[DFT (PBEsol)] TiIrO4 (I4_1md, tetragonal): elastic stiffness constant C33 = 334.7 GPa, elastic stiffness constant C44 = 102.4 GPa, ν_VRH = 0.351, aggregate compressional wave velocity VP = 6.835 km s⁻¹, aggregate shear-wave velocity VS = 3.276 km s⁻¹, Debye characteristic temperature from elastic data = 500.7 K
[BEEF-vdW] SrPt3Ga4 (P4/mmm): elastic stiffness constant C33 = 112.3 GPa, elastic stiffness constant C44 = 23.87 GPa, ν_VRH = 0.390
[DFT (PBEsol)] Hf2Ti2VN5 (R-3m, rhombohedral): elastic stiffness constant C33 = 478.4 GPa, elastic stiffness constant C44 = 215.3 GPa, ν_VRH = 0.252
[DFT (PBEsol)] NiAu4Sn10 (R-3m, rhombohedral): elastic stiffness constant C33 = 104.5 GPa, elastic stiffness constant C44 = 12.26 GPa, ν_VRH = 0.456, aggregate compressional wave velocity VP = 3.070 km s⁻¹, aggregate shear-wave velocity VS = 0.876 km s⁻¹, Debye characteristic temperature from elastic data = 103.5 K
[hybrid DFT (HSE06)] Mg3Rh3In (R-3m): elastic stiffness constant C33 = 175.7 GPa, elastic stiffness constant C44 = 65.24 GPa, ν_VRH = 0.261
[HSE03] Hf3Zr3FeBi2 (P-62m): elastic stiffness constant C33 = 183.3 GPa, elastic stiffness constant C44 = 89.18 GPa, ν_VRH = 0.263
[vdW-DF3-opt2] Ga2AsBi (I-42d, tetragonal): elastic stiffness constant C33 = 74.76 GPa, elastic stiffness constant C44 = 34.86 GPa, ν_VRH = 0.261
[DFT (PBEsol)] CaIrPtSi2 (P4/nmm): elastic stiffness constant C33 = 220.2 GPa, elastic stiffness constant C44 = 61.51 GPa, ν_VRH = 0.317, aggregate compressional wave velocity VP = 5.005 km s⁻¹, aggregate shear-wave velocity VS = 2.589 km s⁻¹, Debye characteristic temperature from elastic data = 337.0 K
[hybrid DFT (HSE06)] PdNi2Ge2Si (P4mm, tetragonal): elastic stiffness constant C33 = 271.6 GPa, elastic stiffness constant C44 = 48.24 GPa, ν_VRH = 0.352, aggregate compressional wave velocity VP = 5.117 km s⁻¹, aggregate shear-wave velocity VS = 2.443 km s⁻¹, Debye characteristic temperature from elastic data = 340.5 K
[DFT (PBEsol)] PdNiCu4 (P4/mmm, tetragonal): elastic stiffness constant C33 = 192.1 GPa, elastic stiffness constant C44 = 115.0 GPa, ν_VRH = 0.367, aggregate compressional wave velocity VP = 5.079 km s⁻¹, aggregate shear-wave velocity VS = 2.329 km s⁻¹, Debye characteristic temperature from elastic data = 343.9 K
[DFT (PBEsol)] Sr2AlO4 (I4/mmm, tetragonal): elastic stiffness constant C33 = 217.4 GPa, elastic stiffness constant C44 = 54.72 GPa, ν_VRH = 0.287, aggregate compressional wave velocity VP = 6.381 km s⁻¹, aggregate shear-wave velocity VS = 3.490 km s⁻¹, Debye characteristic temperature from elastic data = 497.4 K
[DFT (PBEsol)] Mg2ScCu (P4mm, tetragonal): elastic stiffness constant C33 = 68.75 GPa, elastic stiffness constant C44 = 47.41 GPa, ν_VRH = 0.244
[DFT (PBEsol)] Hf3Pt2Ag3 (P-62m, hexagonal): elastic stiffness constant C33 = 187.2 GPa, elastic stiffness constant C44 = 63.43 GPa, maximum phonon frequency at Γ (simulation cell) = 163.7 cm^-1, ν_VRH = 0.330, aggregate compressional wave velocity VP = 3.961 km s⁻¹, aggregate shear-wave velocity VS = 1.994 km s⁻¹
[DFT (PBEsol)] HfTa3V8 (P3m1, trigonal): elastic stiffness constant C33 = 270.4 GPa, elastic stiffness constant C44 = 36.77 GPa, ν_VRH = 0.407
[DFT (PBEsol)] HfAgZn (P-62m, hexagonal): elastic stiffness constant C33 = 143.2 GPa, elastic stiffness constant C44 = 50.52 GPa, ν_VRH = 0.325, aggregate compressional wave velocity VP = 4.061 km s⁻¹, aggregate shear-wave velocity VS = 2.070 km s⁻¹, Debye characteristic temperature from elastic data = 268.3 K
[rVV10] Lu2PbCl2 (R-3m): elastic stiffness constant C33 = 34.46 GPa, elastic stiffness constant C44 = 13.86 GPa, ν_VRH = 0.287
[DFT (PBEsol)] Ti4AgZn (P4/mmm, tetragonal): elastic stiffness constant C33 = 148.1 GPa, elastic stiffness constant C44 = 95.88 GPa, ν_VRH = 0.318, aggregate compressional wave velocity VP = 5.561 km s⁻¹, aggregate shear-wave velocity VS = 2.875 km s⁻¹, Debye characteristic temperature from elastic data = 379.2 K
[DFT (r2SCAN)] Ti5WMn4 (P4/mmm, tetragonal): elastic stiffness constant C33 = 270.9 GPa, elastic stiffness constant C44 = 41.36 GPa, ν_VRH = 0.390, aggregate compressional wave velocity VP = 5.712 km s⁻¹, aggregate shear-wave velocity VS = 2.427 km s⁻¹, Debye characteristic temperature from elastic data = 342.2 K
[hybrid DFT (HSE06)] BaAu2GaGe (I-4m2, tetragonal): elastic stiffness constant C33 = 83.33 GPa, elastic stiffness constant C44 = 34.29 GPa, ν_VRH = 0.319
[DFT (PBEsol)] YNi2Ga (P6_3/mmc, hexagonal): elastic stiffness constant C33 = 126.9 GPa, elastic stiffness constant C44 = 37.89 GPa, ν_VRH = 0.304, aggregate compressional wave velocity VP = 4.799 km s⁻¹, aggregate shear-wave velocity VS = 2.546 km s⁻¹, Debye characteristic temperature from elastic data = 336.9 K
[SG4] MgBePbGeP4 (I-4, tetragonal): elastic stiffness constant C33 = 99.53 GPa, elastic stiffness constant C44 = 47.59 GPa, maximum phonon frequency at Γ (simulation cell) = 582.4 cm^-1, mixing enthalpy with respect to I-4 MgBePb2P4 and I-4 MgBeGe2P4 = -14.89 meV per atom, ν_VRH = 0.286, aggregate compressional wave velocity VP = 5.221 km s⁻¹
[DFT (PBEsol)] Ti4VGa5 (P4/mmm, tetragonal): elastic stiffness constant C33 = 208.8 GPa, elastic stiffness constant C44 = 118.1 GPa, ν_VRH = 0.263, aggregate compressional wave velocity VP = 5.987 km s⁻¹, aggregate shear-wave velocity VS = 3.396 km s⁻¹, Debye characteristic temperature from elastic data = 458.4 K
[DFT (PBEsol)] Hf3PtCu2Zn3 (P-62m, hexagonal): elastic stiffness constant C33 = 160.8 GPa, elastic stiffness constant C44 = 84.87 GPa, ν_VRH = 0.331, aggregate compressional wave velocity VP = 4.296 km s⁻¹, aggregate shear-wave velocity VS = 2.161 km s⁻¹, Debye characteristic temperature from elastic data = 286.9 K
[DFT (PBEsol)] ordered Hg0.25Zn0.75Se (P3m1, trigonal): elastic stiffness constant C33 = 116.3 GPa, elastic stiffness constant C44 = 19.55 GPa, ν_VRH = 0.330, aggregate compressional wave velocity VP = 3.822 km s⁻¹, aggregate shear-wave velocity VS = 1.927 km s⁻¹, Debye characteristic temperature from elastic data = 223.4 K